{"compound": "Al1 B2 N3", "space_group": "Amm2, No. 38", "system": "at a pressure of 2 GPa", "method": "HSE06@PBE", "computed Eg [eV]": 4.66}